Calculated properties

## BaAgBi (P4/nmm, tetragonal), (100) surface plane, 5.0-Å-thick slab
r2SCAN+D3(BJ)-ATM results
electron affinity (EA): 2.5 eV

## Pt4S2Se3Te3 (Cm), sheet, 1 layer
rVV10 results
remark: doubtful
electron affinity (EA): 4.3 eV